Simulation summary

Q: What does r2SCAN on r2SCAN+rVV10 geometries give for the reaction Al-N + H2S → Al-SH + H-N of one molecule with one Al-N bond in amorphous AlN (at one 1.84 Å bond picked for a low transition state, with the attacked Al bonded to 4 N, and the leaving N to 4 Al at angles of 87°, 119° and 125° to the bond) (remark: barely checked against measurements; a learned potential made the glass; other bonds change too; probably about 0.2 eV too low, to judge by coupled cluster on molecules; the search is unsure in glasses with a metal; the attacked bond doesn't fully break)?
A: The ETS (vs. free gas + empty glass) is 2.37 eV and the E_act with respect to the molecule's most favorable state next to the bond is 0.67 eV.